DFT results

Task: estimate the HSEsol result for Ba16CuAl6TaSb8S40 (space group P1).
Answer: calculated band gap Eg 1.87 eV

Q: What does r2SCAN meta-GGA give for the TiGe2O6 (110) surface (space group Pbcn)?
A: The IP is 7.51 eV.

Q: What does r²SCAN+rVV10 give for La4ZnTe3 (space group Pm-3m)?
A: The V/N is 33.1 Å3/atom.

Q: What does r2SCAN meta-GGA give for KGdSiO4 (space group Pnma)?
A: The incompressibility is 103 GPa.

Task: estimate the r2SCAN meta-GGA result for wolframite-type ScTaO4 (space group P2/c) (remark: without LO-TO splitting).
Answer: highest optical phonon frequency at Γ 831 1/cm

Task: estimate the r2SCAN meta-GGA result for MgZnPN3 (space group Cc).
Answer: magnetization M 0.00 μ_B/atom

Q: What does r2SCAN meta-GGA give for Mn6SnO8 (space group Fm-3m)?
A: The magnetization M is 0.00 μ_B/atom.

Q: What does HSE06 hybrid DFT give for Na3Bi2O6 (space group P2)?
A: The calculated band gap Eg is 1.15 eV.

Q: What does r2SCAN meta-GGA give for the Mn9Pd10Ge8 (11-20) surface (space group R3m)?
A: The surface energy is 1.36 J/m².

Task: estimate the r2SCAN meta-GGA result for SmPaO4 (space group R-3m).
Answer: incompressibility 200 GPa

Q: What does r2SCAN meta-GGA give for K2ZrO2(O2) (space group P-1) (no spin)?
A: The shear modulus is 17.3 GPa and the modulus of elasticity in tension is 45.3 GPa.

Q: What does r²SCAN+rVV10 give for the InAl3Sb4 (310) surface (space group P-43m)?
A: The surface energy is 0.80 J/m².

Task: estimate the G₀W₀@r²SCAN result for BaIn2Te4 (space group Cccm) (start: r²SCAN).
Answer: smallest direct energy gap from single-shot GW with r²SCAN orbitals and eigenvalues 2.50 eV and r2SCAN-based G0W0 direct–fundamental gap difference 0.29 eV

Q: What does r2SCAN meta-GGA give for La5Th3Ti4N14 (space group P4mm)?
A: The magnetization M is 0.00 μ_B/atom.

Q: What does HSE06 hybrid DFT give for Sr7W5O22 (space group P-1)?
A: The magnetization M is 0.00 μ_B/atom.

Task: estimate the r2SCAN meta-GGA result for Cd4Ta3SbO14 (space group Pmma).
Answer: calculated band gap Eg 2.68 eV